First-principles data

SiMeCl3 adsorbed on bare α-Al2O3(0001), coverage 0.73 per nm², reacted: split into SiCH3Cl2 (on Al and O) and Cl (on Al), 1 Si-Cl bond opened by RPBE-D3//r2SCAN+rVV10 (remark: not checked against measurements; other products may be lower) → adsorption energy with surface reaction, referenced to the gas-phase molecule (exothermic negative) -2.26 eV
gas-phase reaction WF6 + Si(OCH3)(OSiH3)3 → W(CH3O)F5 + SiF(OSiH3)3, second reactant: a molecular model of a methoxy group; surface modeled: silica by ωB97X-D3(BJ) → W–F interatomic distance for the bond that reacts in the first reactant 1.84 Å, Mayer bond order of the first reactant's reacting tungsten–fluorine bond 1.09, q$_{Hirshfeld}$(W) in the first reactant 0.99 e, separation between the Si and O atoms of the second reactant's reacting bond 1.62 Å, Mayer's bond order for the reacting silicon-oxygen bond in the second-listed reactant 1.24, Hirshfeld atomic charge of Si at the reaction center in reactant 2 0.6 e
monoclinic ZrO$_{2}$, interstitial hydrogen, charge state -1 by r2SCAN (remark: such values missed their lab check) → O 1s initial-state CLS (binding-energy scale, perfect-crystal reference) of one atom at a distance of 2.9 Å from the defect centre -0.13 eV, O 1s initial-state CLS (binding-energy scale, perfect-crystal reference) of one atom at a distance of 3.6 Å from the defect centre -0.24 eV, O 1s initial-state CLS (binding-energy scale, perfect-crystal reference) of one atom at a distance of 3.9 Å from the defect centre -0.27 eV, O 1s initial-state CLS (binding-energy scale, perfect-crystal reference) of one atom at a distance of 4.0 Å from the defect centre -0.27 eV
exit-channel complex of the gas-phase IrCl3 + Zn(C2H5)2 → Ir(C2H5)Cl2 + Zn(C2H5)Cl ligand exchange, S = 1 by PBE0-D3(BJ)//ωB97X-D3(BJ) (remark: not checked against measurements; strong spin-orbit coupling is left out) → relative enthalpy at 298 K (vs. separated reactants) -255.8 kJ/mol
reaction SiH3N(CH3)2* → N(CH3)2* + SiH3* on Si-terminated tetragonal MoSi2(112) precovered with 12.1 O per nm², slab cell with a surface area of 1.24 nm² by harmonic transition-state theory on RPBE//rev-vdW-DF2 (remark: the surface itself rearranges; the layer has a lower arrangement that the search missed; may include a further rebuilding of the surface; may be too fast, as any rise to the separated fragments isn't counted) → log10 of the forward rate coefficient in s⁻¹ at 200 °C -1.8, log10 of the forward rate coefficient in s⁻¹ at 300 °C 0.7, log10 of the forward rate coefficient in s⁻¹ at 400 °C 2.5
amorphous indium gallium zinc oxide with an atomic ratio of In:Ga:Zn = 3:1:1, Ga atom (neighbours O at 1.84, 1.87, 1.87, 1.98 and 2.20 Å; nearest metal Ga at 2.96 Å), quenched structure 2, no defects by r2SCAN ΔSCF (remark: not checked against measurements; a learned potential made the glass) → gallium 2p core-level binding energy minus its mean value in the film without defects 0.11 eV
Ne + Pd system (two neutral atoms in free space), CM-frame energies, classical scattering off the repulsive wall of the lowest electronic state found by scalar-relativistic CCSD(T) (remark: not checked against measurements) → diffusion cross section at 100 eV 3.19 Å², diffusion cross section at 300 eV 1.88 Å², diffusion cross section at 1000 eV 0.941 Å², diffusion cross section at 3000 eV 0.443 Å²
amorphous indium gallium zinc oxide with an atomic ratio of In:Ga:Zn = 1:2:1, Zn atom (neighbours O at 1.87, 1.93 and 1.93 Å; nearest metal Ga at 3.13 Å; 2.02 Å from the defect) at an O vacancy holding two H (charge +1; as H2; the missing O was bonded to 1 In, 1 Ga and 1 Zn; nearest metals Ga at 2.0 Å, Zn at 2.0 Å, In at 2.9 Å, Ga at 3.1 Å and Ga at 3.2 Å) by LAK on r2SCAN geometries (remark: a learned potential made the glass; this form is never the stable one in HSE06) → local s spin magnetization inside the PAW sphere 0.016 electrons, spin-up minus spin-down p occupancy of the atom's PAW sphere 0.026 electrons, d-orbital spin population in the atom's PAW sphere 0.014 electrons
InAs (F-43m) with S on 6.25% of the As sites (1.1×10²¹ cm⁻³), periodic array of neutral dopants, at the undoped r2SCAN+rVV10 lattice, no spin-orbit coupling by r2SCAN (remark: the same calculation in HSE06 missed its lab check; the sampled k-points may miss some valleys) → optical bandgap increase of the undoped host with as many excess electrons in a homogeneous neutralizing background 1.555 eV, Drude effective mass of the pure host with as many conduction electrons on a homogeneous positive background 0.256 m0, Drude plasma frequency of the pristine host with the same electron concentration and a uniform compensating background 2.45 eV
the reaction Mo(CH2CHCHCH2)* → Mo* + CH2CHCHCH2* on Mo(110) by harmonic transition-state theory on rev-vdW-DF2 (remark: this method missed its lab check on barriers) → log10 of the forward rate coefficient in s⁻¹ at 200 °C 5.9, log10 of the forward rate coefficient in s⁻¹ at 300 °C 7.2, log10 of the forward rate coefficient in s⁻¹ at 400 °C 8.2, log10 of the site-normalized backward rate constant in s⁻¹ at unit coverages, 300 °C 7.2
ceria (CeO2) (Fm-3m), interstitial F, with the pure elements as reservoirs by HSE06 (remark: a lower state may be missing; not checked against measurements) → defect formation energy at mid-gap -0.88 eV, thermodynamically stable charge state at E$_{F}$ = E$_{VBM}$ + E$_{g}$/2 -1 e, charge-state -1 formation energy (E$_{F}$ at the VB maximum) 0.94 eV
beta-Mo$_{2}$N by r2SCAN+rVV10//rev-vdW-DF2 (remark: not checked against measurements; has imaginary modes) → harmonic ΔG of formation from Mo(s) + N$_{2}$(g) at 200 °C and 1 bar N$_{2}$ -0.249 eV/atom, harmonic ΔG of formation from Mo(s) + N$_{2}$(g) at 300 °C and 1 bar N$_{2}$ -0.224 eV/atom, harmonic ΔG of formation from Mo(s) + N$_{2}$(g) at 400 °C and 1 bar N$_{2}$ -0.199 eV/atom
bixbyite In$_{2}$O$_{3}$, palladium dopant on an indium site, substitutional site 8a, coordination number 6 with O ligands, mean bond length at the site 2.18 Å by r2SCAN with HSE06 band edges (remark: a further charge may be stable) → maximum stable charge state, q$_{max}$ 1 e, minimum stable charge state 0.00 e
Sb-doped 4H-SiC (P6₃mc, 1.3×10²¹ cm⁻³, 2.78% of Si sites substituted), r2SCAN cell dimensions of the dopant-free crystal, periodic neutral dopants, k site 4-fold coordinated by C, local point group 3m, spin-orbit effects excluded by LAK on r2SCAN geometries (remark: the same calculation in HSE06 missed its lab check; another form is close in energy, and other methods may prefer it) → rigid-band electron optical effective mass of the undoped host at equal carrier density 0.456 m0, unscreened free-carrier plasma energy from rigid filling of the undoped host's conduction bands to the same electron concentration 2.02 eV
amorphous indium gallium zinc oxide with an atomic ratio of In:Ga:Zn = 2:1:2, Ga atom (with a share of the trapped electrons; neighbours O at 1.86, 1.89 and 1.94 Å; nearest metal In at 2.69 Å; 1.48 Å from the defect) at an O vacancy holding one H (charge -1; as H on metal; the missing O was bonded to 1 In, 1 Ga and 2 Zn; nearest metals Ga at 1.5 Å, In at 1.9 Å, Zn at 2.2 Å, In at 3.0 Å and In at 3.6 Å) by r2SCAN (remark: such values missed their lab check; a learned potential made the glass; metals trap two of the electrons, and in HSE06 such forms are almost never as stable as charge +1; the sign means little, as η is near 1) → nuclear quadrupole coupling constant C_Q of ⁷¹Ga -15.3 MHz, quadrupolar asymmetry parameter η$_{Q}$ 0.91
carbon at the symmetric [$\bar{1}$11] tilt boundary Σ7 (321) of bcc tungsten, solute in interstitial positions, 1.06 per nm² of boundary area by r2SCAN + Landauer transport (remark: this method missed its lab check on pure metals' clean boundaries; may not be converged) → change in specific resistance relative to the clean grain boundary 0 fΩ m², area-specific resistance 1.18 fΩ m², mean reflection coefficient for electrons 49.5 %, specific Landauer conductance (per unit area) 0.4203 ×10¹⁵ S/m²
SiOCH model surface of methylated a-SiO$_{2}$ (2.8 Si-CH$_{3}$/nm², 1.4 OH/nm²), reaction O-H* + Ru(acac)3 → O-Ru(acac)2* + Hacac (Ru(acac)3 = tris(acetylacetonato)ruthenium) at a full inhibitor layer of bis(dimethylamino)dimethylsilane (bound by SiMe2(NMe2)2 + H* → SiC4H12N* + C2H7N; 0.7 per nm²), 1.45 nm² surface unit cell, gas-phase pressure of 10 Pa by transition-state theory on rev-vdW-DF2//r2SCAN+rVV10 (remark: not checked against measurements; crowded by its periodic images; one patch of a glass that a learned potential made; the slab may have a lower form; with estimated vibrations) → Arrhenius activation energy of the reaction from the adsorbed state at 250 °C 2.51 eV, lg(k/s⁻¹) for the reaction starting from the adsorbed state, 250 °C -13.7
Mo$_{3}$Si (Pm$\bar{3}$n) by PBEsol + non-self-consistent spin-orbit coupling on rescaled r2SCAN geometries (remark: not checked against measurements) → bulk ballistic conductance per unit area along [100] at room temperature 0.805 ×10¹⁵ S/m²
SiH2(NEt2)2 adsorbed on 4H-SiC(0001), with one OH on each top Si atom, adsorbed as the whole molecule, 0.56 per square nanometre by HSE06-D3//r2SCAN+rVV10 (remark: not checked against measurements; an idealized termination) → binding energy to the surface (negative if bound) -0.65 eV
an isolated pair of neutral Ru and In atoms, lowest electronic state found, head-on collision, by centre-of-mass energy by scalar-relativistic ωB97M-V (remark: not checked against measurements) → distance of closest approach at 1 eV 2.014 Å, distance of closest approach at 3 eV 1.906 Å, distance of closest approach at 10 eV 1.713 Å, distance of closest approach at 30 eV 1.483 Å, distance of closest approach at 100 eV 1.200 Å, distance of closest approach at 300 eV 0.943 Å
gaseous GeF2(OH), name: difluoro(hydroxo)germanium by ωB97M-V//ωB97X-D3(BJ) → weight of Ge-centered 4s orbitals in the vertical-ionization hole orbital 34 %, weight of Ge-centered 4p orbitals in the vertical-ionization hole orbital 22 %, weight of F-centered 2p orbitals in the vertical-ionization hole orbital 20 %, weight of O-centered 2p orbitals in the vertical-ionization hole orbital 18 %, fraction of the vertically ionized orbital outside the occupied free-atom shells 5 %, RMS radius of the orbital vacated by vertical ionization 1.6 Å
the reaction CHNH2* → CNH2* + H* on Al/Sc-terminated Al3Sc(111) by harmonic transition-state theory on optB88-vdW//rev-vdW-DF2 (remark: the same calculation in rev-vdW-DF2 missed its lab check on barriers) → log10 of the forward rate coefficient in s⁻¹ at 200 °C 1.2, log10 of the forward rate coefficient in s⁻¹ at 300 °C 3.5, log10 of the forward rate coefficient in s⁻¹ at 400 °C 5.0, log10 of the site-normalized backward rate constant in s⁻¹ at unit coverages, 300 °C 6.2
Ir(100) by r2SCAN+rVV10 → work function 5.73 eV
α-In$_{2}$Se$_{3}$-like monolayer Ga$_{2}$S$_{3}$, at -4% biaxial strain, in a form with sixfold metals and the middle anion centred (AbCaB), on the polar form's lattice by LDA (remark: not checked against measurements) → relative energy (polar phase set to zero) 152.52 meV per 5-atom cell